Within r²SCAN, He in an interstitial position in Zr3SiO8 in I-42m is found to have an interstitial helium binding energy of -1.45 eV, a change in cell volume induced by one extra helium atom of 2.6 Å³ and a net cell magnetic moment change ΔM for one added He atom of 0.00 μB.